Calculated properties

orthorhombic CoLa₂O₄ (Cmce) / HSE / magnetization M 0.4 μ_B/atom
MnAu2Sn6 (Immm), (001) surface, 14.3 Å film / optB88-vdW / magnetization M 0.2 μ_B/atom
CsS₂Tb (R3̄m), (112̄0) slab, 8.1 Å thick / HSE / magnetization M 1.5 μ_B/atom
DyAgTe2 (P-421m), (100) surface, 3.5 Å film / GGA-PBEsol / magnetization M 1.2 μ_B/atom
NiPd₂ (I4/mmm), (100) slab, 5.4 Å thick / r²SCAN / magnetization M 0.6 μ_B/atom
Fe₄Mn (Fmmm) / LDA / magnetization M 1.8 μ_B/atom
KLiNaNiO₂ (I4̄m2) / HISS / magnetization M 0.2 μ_B/atom
FeNi₄Pt₄ (I4/mmm), (110) slab, 11.1 Å thick / r²SCAN / magnetization M 0.9 μ_B/atom
UCuAs2 (P4/nmm), (100) surface, 7.8 Å film / LDA / magnetization M 0.5 μ_B/atom
Co₃Si (I4/mmm), (100) slab, 5.3 Å thick / GGA-PBEsol / magnetization M 0.8 μ_B/atom
Pd2NiAu (R-3m), (10-10) surface, 4.8 Å film / PBEsol+SOC / magnetization M 0.4 μ_B/atom
Fe₄Zn₃ (I4/mmm), (101) slab, 8.6 Å thick / HSE / magnetization M 1.7 μ_B/atom
PrSn3, (111) film, about 8 Å thick, with Pb for the outermost Sn / GGA-PBEsol / magnetization M 0.6 μ_B/atom
Ni5Ag3 (Cmmm) / LDA / magnetization M 0.2 μ_B/atom
CaIrP, (100)-oriented film, film thickness ~8 Å, plane indexed on the ordered lattice, Ba replacing the outermost Ca atoms / r²SCAN / magnetization M 0.0 μ_B/atom
CaFeSn3 (I4mm), (100) surface, 4.7 Å film / r²SCAN / magnetization M 0.5 μ_B/atom
MoCr (Cmmm), (010) surface, 6.4 Å film / optB86b-vdW / magnetization M 0.2 μ_B/atom
CoMn₃Si₂V₂ (R3m), (112̄0) slab, 7.9 Å thick / GGA-PBEsol (remark: doubtful) / magnetization M 0.3 μ_B/atom
PdNi2 (P-3m1), (10-10) surface, 6.7 Å film / vdW-DF2 / magnetization M 0.5 μ_B/atom
RhPd4Ni4 (I4/mmm), (110) surface, 16.8 Å film / r²SCAN / magnetization M 0.7 μ_B/atom
Co₃In₂O₈ (C2/m), (110) slab, 9.9 Å thick / HSE / magnetization M 0.2 μ_B/atom
Cr₃Cs₂KTe₆ (C2/m) / B3LYP / magnetization M 0.8 μ_B/atom
FeLa₂O₆Pd (R3̄) / r2SCAN+rVV10 (remark: not the ground state) / magnetization M 0.4 μ_B/atom
CdMnNi₆ (P4/mmm) / r²SCAN / magnetization M 0.8 μ_B/atom
Co2CrS4 (P-42m) / optPBE-vdW / magnetization M 0.3 μ_B/atom
Fe (Fm-3m), (111) surface, 11.8 Å film / r²SCAN (remark: doubtful) / magnetization M 2.9 μ_B/atom
Ir₃W, (100)-oriented film, thickness ≈ 9 Å, indexed as {0001} in the underlying hexagonal cell, Co substituted for the outermost Ir / r²SCAN / magnetization M 0.5 μ_B/atom
CrFe₂Nb₂Ru (C2/m) / vdW-DF-C09 / magnetization M 0.2 μ_B/atom
AlIrMnNb (F4̄3m), (110) slab, 6.4 Å thick / HISS / magnetization M 0.7 μ_B/atom
Hf3VS4Se4 (Pm), sheet, 2 layers / r2SCAN+D3(BJ) / magnetization M 0.1 μ_B/atom
F₅K₂Ti (Immm) / r²SCAN / magnetization M 0.1 μ_B/atom
Pu2Pd2In (P4/mbm) / SOGGA (remark: not the ground state) / magnetization M 2.1 μ_B/atom